Na2VAlO4 in #12, magnetic moments reversed on every other (010) plane | HSE03 | total magnetic moment per atom: 0.0 μ_B/atom
Fe2Co2PtAu3 in #99 | r2SCAN | total magnetic moment per atom: 1.3 μ_B/atom
LaFe3Sn2 in #191, under biaxial strain of +1.6% in the (0001) plane | PBE | total magnetic moment per atom: 1.0 μ_B/atom
ordered Mo0.5W0.5Co2 in #216 | r2SCAN (remark: doubtful) | total magnetic moment per atom: 1.2 μ_B/atom